When Tl4MoF7 in C2/m is calculated with r2SCAN+U, the mean-field ordering temperature is 95 K, the paramagnetic Curie temperature θ_p is -94 K, the total magnon bandwidth W_mag is 16 meV and the speed of the fastest magnons is 10 km s⁻¹.
When Ca2Cu(SeO2Cl)2(SeO3)2 in P-1 is calculated with r2SCAN+U, the mean-field ordering temperature is 11 K, the paramagnetic Curie temperature θ_p is -11 K, the total magnon bandwidth W_mag is 5.5 meV and the speed of the fastest magnons is 4.4 km s⁻¹.
We ran r2SCAN+U on CuNb2O6 in C2/m and found that its mean-field ordering temperature is 19 K, its paramagnetic Curie temperature θ_p is -13 K, its total magnon bandwidth W_mag is 12 meV, its speed of the fastest magnons is 7.8 km s⁻¹ and its lowest magnon velocity is 0.39 km s⁻¹.
We ran DFT (r2SCAN) on FePd3Al4 in P4/mmm (remark: With all its spins parallel, the crystal lies 100 meV per spin above this order in r2SCAN, which is far less than in the model. So its spins don't follow the model, and none of these values can be relied on) and found that its mean-field ordering temperature is 777 K and its paramagnetic Curie temperature θ_p is -1130 K.